DFT results

According to DFT-r2SCAN, an O atom (bonded to 1 In, 1 Ga and 1 Zn; to 1 In, 1 Ga and 2 Zn without the defect; 2.94 Å from the defect) at interstitial H (charge -1; as a hydroxyl; nearest metals Ga at 2.4 Å, Zn at 2.6 Å, In at 2.8 Å, Zn at 3.3 Å and Zn at 3.4 Å) in InGaZnO4 (amorphous, low density, 4.75 g/cm³) (remark: not checked against measurements; a learned potential made the glass; metals trap two of the electrons, and in HSE06 such forms are almost never as stable as charge +1; includes a lasting rearrangement of the glass; without the cell's charged background, about 0.2 eV higher per unit of positive charge; with the core hole its sign may differ) has an initial-state O 1s binding-energy shift (relative to its element's mean in the defect-free film) of -0.22 eV and an initial-state O 1s binding-energy shift (relative to the same atom without the defect) of 0.10 eV. At the DFT-r2SCAN level, an O atom (neighbours Ga at 1.81 Å (which has 4 O), Ga at 1.82 Å (4 O); 3.42 Å from the defect) at an O vacancy holding one H (charge -1; as H on metal; the missing O was bonded to 1 In, 1 Ga and 1 Zn; nearest metals Zn at 1.5 Å, Ga at 1.6 Å, In at 2.4 Å, Ga at 3.1 Å and Zn at 3.3 Å) in amorphous 1:3:2 indium-gallium-zinc oxide (remark: not checked against measurements; a learned potential made the glass; the structure isn't a minimum in HSE06; metals trap two of the electrons, and in HSE06 such forms are almost never as stable as charge +1; without the cell's charged background, about 0.2 eV higher per unit of positive charge; with the core hole its sign may differ) shows an initial-state O 1s binding-energy shift (relative to its element's mean in the defect-free film) of -0.78 eV and an initial-state O 1s binding-energy shift (relative to the same atom without the defect) of -0.35 eV. At the DFT-r2SCAN level, an O atom (bonded to 1 Ga and 2 Zn; 3.52 Å from the defect) at an O vacancy holding one H (charge +1; as H on metal; the missing O was bonded to 4 Zn; nearest metals Zn at 1.8 Å, Zn at 1.9 Å, Zn at 1.9 Å, Zn at 2.7 Å and Ga at 3.8 Å) in amorphous gallium zinc oxide with an atomic Ga:Zn ratio of 1:5 (remark: not checked against measurements; a learned potential made the glass; without the cell's charged background, about 0.2 eV higher per unit of positive charge; with the core hole its sign may differ) shows an initial-state O 1s binding-energy shift (relative to its element's mean in the defect-free film) of -0.14 eV and an initial-state O 1s binding-energy shift (relative to the same atom without the defect) of 0.06 eV. At the DFT-r2SCAN level, an O atom (bonded to 1 In and 2 Ga; to 1 In and 3 Ga without the defect; 3.74 Å from the defect) at interstitial H (charge -1; as a hydroxyl; nearest metals Ga at 2.4 Å, Ga at 2.4 Å, Ga at 2.4 Å, Ga at 2.5 Å and Ga at 2.8 Å) in amorphous 1:4:1 indium-gallium-zinc oxide (remark: not checked against measurements; a learned potential made the glass; it may ionize in a larger cell; metals trap two of the electrons, and in HSE06 such forms are almost never as stable as charge +1; without the cell's charged background, about 0.2 eV higher per unit of positive charge; with the core hole its sign may differ) shows an initial-state O 1s binding-energy shift (relative to its element's mean in the defect-free film) of -0.30 eV and an initial-state O 1s binding-energy shift (relative to the same atom without the defect) of -0.81 eV. At the DFT-r2SCAN level, an O atom (bonded to 4 In; 2.71 Å from the defect) at interstitial H (charge -1; as H on metal; nearest metals In at 1.9 Å, In at 2.0 Å, In at 2.7 Å, Zn at 2.9 Å and In at 3.2 Å) in amorphous 3:1:1 indium-gallium-zinc oxide (remark: not checked against measurements; a learned potential made the glass; usually not the lowest form at this charge; includes a lasting rearrangement of the glass; without the cell's charged background, about 0.2 eV higher per unit of positive charge; with the core hole its sign may differ) shows an initial-state O 1s binding-energy shift (relative to its element's mean in the defect-free film) of -0.22 eV and an initial-state O 1s binding-energy shift (relative to the same atom without the defect) of -0.01 eV. According to DFT-r2SCAN, an O atom (bonded to 2 In and 2 Zn; to 3 In and 1 Zn without the defect; 2.19 Å from the defect) at an O vacancy (charge +2; the missing O was bonded to 1 In, 1 Ga and 1 Zn; nearest metals Zn at 2.2 Å, In at 2.2 Å, Ga at 2.3 Å, Zn at 3.3 Å and In at 3.4 Å) in amorphous 4:2:3 indium-gallium-zinc oxide (remark: not checked against measurements; a learned potential made the glass; without the cell's charged background, about 0.2 eV higher per unit of positive charge; with the core hole its sign may differ) has an initial-state O 1s binding-energy shift (relative to its element's mean in the defect-free film) of 0.61 eV and an initial-state O 1s binding-energy shift (relative to the same atom without the defect) of 0.27 eV. According to DFT-r2SCAN, an O vacancy holding one H (charge -1; with two electrons trapped on metals) in amorphous gallium zinc oxide with an atomic Ga:Zn ratio of 5:1 (remark: not checked against measurements; a learned potential made the glass; without the cell's charged background, about 0.2 eV higher per unit of positive charge; with the core hole its sign may differ; most sites are probably less stable than at charge +1) has an initial-state O 1s binding-energy shift (averaged over the O within 4 Å of the defect, relative to the same atoms without it, mean over 6 sites) of -0.16 eV, an initial-state O 1s binding-energy shift (averaged over the O within 4 Å of the defect, relative to the same atoms without it, lowest of 6 sites) of -0.21 eV and an initial-state O 1s binding-energy shift (averaged over the O within 4 Å of the defect, relative to the same atoms without it, highest of 6 sites) of -0.09 eV. According to DFT-r2SCAN, an O atom (bonded to 3 In and 1 Zn; 3.58 Å from the defect) at interstitial H (charge -1; as H on metal; nearest metals Zn at 1.7 Å, Zn at 1.9 Å, In at 2.5 Å, Zn at 2.6 Å and Zn at 2.7 Å) in amorphous indium zinc oxide with an atomic In:Zn ratio of 1:5 (remark: not checked against measurements; a learned potential made the glass; usually not the lowest form at this charge; without the cell's charged background, about 0.2 eV higher per unit of positive charge; with the core hole its sign may differ) has an initial-state O 1s binding-energy shift (relative to its element's mean in the defect-free film) of 0.06 eV and an initial-state O 1s binding-energy shift (relative to the same atom without the defect) of 0.07 eV. According to DFT-r2SCAN, an O atom (bonded to 1 In and 2 Ga; 3.17 Å from the defect) at an O vacancy (charge +2; the missing O was bonded to 2 In and 1 Ga; nearest metals In at 2.1 Å, Ga at 2.5 Å, In at 2.6 Å, In at 3.2 Å and In at 3.3 Å) in amorphous indium gallium oxide with an atomic In:Ga ratio of 1:1 (remark: not checked against measurements; a learned potential made the glass; includes a lasting rearrangement of the glass; without the cell's charged background, about 0.2 eV higher per unit of positive charge; with the core hole its sign may differ) has an initial-state O 1s binding-energy shift (relative to its element's mean in the defect-free film) of 0.55 eV and an initial-state O 1s binding-energy shift (relative to the same atom without the defect) of 0.35 eV. At the DFT-r2SCAN level, an O atom (bonded to 1 In and 3 Zn; 3.59 Å from the defect) at an O vacancy holding two H (charge +2; as one H on metal and a hydroxyl; the missing O was bonded to 1 In and 3 Zn; nearest metals Zn at 1.9 Å, Zn at 2.0 Å, Zn at 2.4 Å, In at 2.6 Å and Ga at 3.1 Å) in amorphous 1:1:4 indium-gallium-zinc oxide (remark: not checked against measurements; a learned potential made the glass; without the cell's charged background, about 0.2 eV higher per unit of positive charge; with the core hole its sign may differ) shows an initial-state O 1s binding-energy shift (relative to its element's mean in the defect-free film) of 0.57 eV and an initial-state O 1s binding-energy shift (relative to the same atom without the defect) of 0.14 eV. According to DFT-r2SCAN, an O atom (bonded to 2 In and 2 Zn; to 3 In and 1 Zn without the defect; 2.85 Å from the defect) at interstitial H (charge -1; as a hydroxyl; nearest metals In at 2.5 Å, In at 2.6 Å, Zn at 2.6 Å, Zn at 2.7 Å and In at 2.9 Å) in amorphous 5:1:6 indium-gallium-zinc oxide (remark: not checked against measurements; a learned potential made the glass; it may ionize in a larger cell; metals trap two of the electrons, and in HSE06 such forms are almost never as stable as charge +1; includes a lasting rearrangement of the glass; without the cell's charged background, about 0.2 eV higher per unit of positive charge; with the core hole its sign may differ) has an initial-state O 1s binding-energy shift (relative to its element's mean in the defect-free film) of -0.12 eV and an initial-state O 1s binding-energy shift (relative to the same atom without the defect) of 0.01 eV. According to DFT-r2SCAN, an O atom (bonded to 3 Ga; 2.55 Å from the defect) at interstitial H (charge +1; as a hydroxyl; nearest metals Ga at 2.4 Å, Ga at 2.5 Å, Ga at 2.6 Å, Ga at 2.6 Å and Ga at 2.7 Å) in amorphous Ga2O3 (remark: not checked against measurements; a learned potential made the glass; without the cell's charged background, about 0.2 eV higher per unit of positive charge; with the core hole its sign may differ) has an initial-state O 1s binding-energy shift (relative to its element's mean in the defect-free film) of 0.31 eV and an initial-state O 1s binding-energy shift (relative to the same atom without the defect) of 0.22 eV.